r²SCAN shifted to the HSE06 gap predicts that F$_6$Na$_2$PuRb in R3 has an onset of direct absorption at 1 per μm of 4.33 eV, a calculated onset above band gap of 0.57 eV, an onset of direct absorption at 10 per μm of 6.77 eV, a direct absorption at 589 nm of 0.00 per μm and an efficiency of an ideal solar cell 0.5 μm thick by direct absorption of 0.1 %.
r²SCAN shifted to the HSE06 gap predicts that Ba$_2$O$_8$Si$_2$Ti in P4bm has an onset of direct absorption at 1 per μm of 5.92 eV, a calculated onset above band gap of 0.08 eV, an onset of direct absorption at 10 per μm of 6.06 eV, a direct absorption at 589 nm of 0.00 per μm and an efficiency of an ideal solar cell 0.5 μm thick by direct absorption of 0.0 %.
r²SCAN shifted to the HSE06 gap gives Li$_7$NpO$_6$ in R3 an onset of direct absorption at 1 per μm of 3.70 eV, a calculated onset above band gap of 0.39 eV, an onset of direct absorption at 10 per μm of 5.73 eV, a direct absorption at 589 nm of 0.00 per μm and an efficiency of an ideal solar cell 0.5 μm thick by direct absorption of 1.0 %.
r²SCAN shifted to the HSE06 gap+SOC gives Cl$_6$LaPbRb in P$\bar{3}$1c an onset of direct absorption at 1 per μm of 5.39 eV, a calculated onset above band gap of 0.08 eV, an onset of direct absorption at 10 per μm of 5.39 eV, a direct absorption at 589 nm of 0.00 per μm and an efficiency of an ideal solar cell 0.5 μm thick by direct absorption of 0.0 %.
r²SCAN shifted to the HSE06 gap predicts that LuN$_7$RaSi$_4$ in P6$_3$mc has an onset of direct absorption at 1 per μm of 4.89 eV, a calculated onset above band gap of 0.58 eV, an onset of direct absorption at 10 per μm of 5.45 eV, a direct absorption at 589 nm of 0.00 per μm and an efficiency of an ideal solar cell 0.5 μm thick by direct absorption of 0.0 %.
r²SCAN shifted to the HSE06 gap gives GeNaO$_4$Sm in Pnma (remark: 4f levels left out) an onset of direct absorption at 1 per μm of 5.68 eV, a calculated onset above band gap of 0.30 eV, an onset of direct absorption at 10 per μm of 6.48 eV, a direct absorption at 589 nm of 0.00 per μm and an efficiency of an ideal solar cell 0.5 μm thick by direct absorption of 0.0 %.
r²SCAN+U shifted to the HSE06 gap predicts that BaCo$_2$F$_8$Ni in P$\bar{1}$ has an onset of direct absorption at 1 per μm of 4.94 eV, a calculated onset above band gap of 0.11 eV, an onset of direct absorption at 10 per μm of 6.01 eV, a direct absorption at 589 nm of 0.00 per μm and an efficiency of an ideal solar cell 0.5 μm thick by direct absorption of 0.0 %.
r²SCAN+U shifted to the HSE06 gap predicts that Cs$_2$O$_8$P$_2$V in Pnma has an onset of direct absorption at 1 per μm of 4.52 eV, a calculated onset above band gap of 0.12 eV, an onset of direct absorption at 10 per μm of 6.86 eV, a direct absorption at 589 nm of 0.00 per μm and an efficiency of an ideal solar cell 0.5 μm thick by direct absorption of 0.0 %.